{"compound": "α-CaF2", "system": "Ag incorporated on the Ca sublattice", "method": "DFT-r2SCAN", "remark": "this charge state isn't settled", "distance from the Ag atom to its nearest neighbour, F (charge +1) [Å]": 2.15, "displacement of the Ag atom from the lattice site (charge +1) [Å]": 0.00, "distance from the Ag atom to its nearest neighbour, F (charge 0) [Å]": 2.19, "displacement of the Ag atom from the lattice site (charge 0) [Å]": 0.00, "distance from the Ag atom to its nearest neighbour, F (charge -3) [Å]": 2.76, "displacement of the Ag atom from the lattice site (charge -3) [Å]": 0.99}